DFT results

[MACE-MPA-0+D3(BJ) (machine-learned potential)] RbNa2SbO4 (I-42m): K0 = 44 GPa
[PET-MAD-S 1.6 (machine-learned potential)] monoclinic ordered In3AsSe0.5S1.5 (#5): K0 = 56 GPa
[DFT-PBEsol] trigonal TlInRuH6 (#149): K0 = 45 GPa
[MACE-MPA-0 (machine-learned potential)] triclinic In4GaAlP2As4 (#1): K0 = 60 GPa
[PET-MAD-S 1.6 (machine-learned potential)] Hf2PtPd (P4/mmm) (remark: doubtful: it relaxed to a cell whose proportions differ from the given one's by over 8%): K0 = 148 GPa
[DFT-PBEsol] orthorhombic Sc4CS3 (#65): K0 = 118 GPa
[rVV10] triclinic GaBr2I (#2): K0 = 12 GPa
[DFT-HSE06] trigonal Mn2RuC6As6 (#162): K0 = 21 GPa
[DFT-PBEsol] cubic Mg4ZnCd3Hg4 (#215): K0 = 49 GPa
[EAM (force field)] orthorhombic Pt2Cu3Ni3 (#69): K0 = 190 GPa
[DFT-PBEsol] cubic BaSrPb (#216): K0 = 22 GPa
[PET-OMat-S (machine-learned potential)] rhombohedral ZnIn4P4Se (#160): K0 = 57 GPa